First-principles data

Within LAK on r2SCAN geometries, an O atom (bonded to 1 In and 3 Ga; 3.96 Å from the defect) at interstitial H (charge +1; as a hydroxyl; nearest metals Ga at 2.3 Å, Ga at 2.6 Å, In at 2.6 Å, In at 3.0 Å and Ga at 3.0 Å) in amorphous In-Ga-Zn-O (In:Ga:Zn = 2:3:1) (remark: such values missed their lab check; a learned potential made the glass) is found to have a ¹⁷O NMR quadrupolar coupling parameter C_Q of 2.31 MHz. An O atom (bonded to 1 In and 2 Zn at 1.93 to 2.00 Å) in amorphous In-Ga-Zn-O (In:Ga:Zn = 1:3:6) (defect-free, quenched sample 8) was studied in LAK on r2SCAN geometries (remark: such values missed their lab check; a learned potential made the glass), where its ¹⁷O NMR quadrupolar coupling parameter C_Q equals 4.71 MHz. Within r2SCAN with semicore states, an O atom (bonded to 1 In and 3 Ga at 1.89 to 2.26 Å) in a-InGaO (In:Ga = 1:5) (defect-free, quenched sample 6) (remark: such values missed their lab check; a learned potential made the glass) is found to have a ¹⁷O NMR quadrupolar coupling parameter C_Q of 3.38 MHz. Within HSE06 on r2SCAN geometries, an O atom (bonded to 3 In; 2.61 Å from the defect) at an O vacancy holding one H (charge -1; as H on metal; the missing O was bonded to 2 In and 2 Ga; nearest metals Ga at 1.8 Å, In at 2.3 Å, In at 2.6 Å, Ga at 3.4 Å and Ga at 3.5 Å) in amorphous In-Ga oxide (In:Ga = 3:1) (remark: such values missed their lab check; a learned potential made the glass; the structure isn't a minimum in HSE06; it may ionize in a larger cell; metals trap two of the electrons, and in HSE06 such forms are almost never as stable as charge +1; includes a lasting rearrangement of the glass) is found to have a ¹⁷O NMR quadrupolar coupling parameter C_Q of 4.87 MHz. Within HSE06 on r2SCAN geometries, an O atom (bonded to 1 In, 1 Ga and 2 Zn; 2.76 Å from the defect) at an O vacancy holding one H (charge +1; as H on metal; the missing O was bonded to 2 In and 1 Ga; nearest metals Ga at 1.9 Å, In at 2.3 Å, In at 2.3 Å, Zn at 3.0 Å and In at 3.7 Å) in amorphous In-Ga-Zn-O (In:Ga:Zn = 1:2:1) (remark: such values missed their lab check; a learned potential made the glass) is found to have a ¹⁷O NMR quadrupolar coupling parameter C_Q of 3.86 MHz. Within r2SCAN with semicore states, an O atom (bonded to 1 In and 2 Ga at 1.84 to 2.22 Å) in a-InGaO (In:Ga = 1:2) (defect-free, quenched sample 6) (remark: such values missed their lab check; a learned potential made the glass) is found to have a ¹⁷O NMR quadrupolar coupling parameter C_Q of 4.67 MHz. Within r2SCAN, an O atom (bonded to 3 In; 3.64 Å from the defect) at an O vacancy with one H 2.5 Å away (charge -1; as H on metal; the missing O was bonded to 4 In; the metals nearest to the vacant site are In at 1.6 Å, In at 1.9 Å, In at 2.4 Å, In at 2.6 Å and Zn at 3.6 Å) in a-InZnO (In:Zn = 2:1) (remark: such values missed their lab check; a learned potential made the glass; it may ionize in a larger cell; metals trap two of the electrons, and in HSE06 such forms are almost never as stable as charge +1) is found to have a ¹⁷O NMR quadrupolar coupling parameter C_Q of 5.51 MHz and an electric-field-gradient (EFG) asymmetry η of 0.39. Within HSE06 on r2SCAN geometries, an O atom (bonded to 2 In and 1 Ga; 3.29 Å from the defect) at interstitial H (charge +1; as a hydroxyl; nearest metals In at 2.6 Å, In at 2.7 Å, Ga at 2.7 Å, In at 2.8 Å and In at 3.0 Å) in amorphous In-Ga-Zn-O (In:Ga:Zn = 2:1:2) (remark: such values missed their lab check; a learned potential made the glass) is found to have a ¹⁷O NMR quadrupolar coupling parameter C_Q of 4.48 MHz.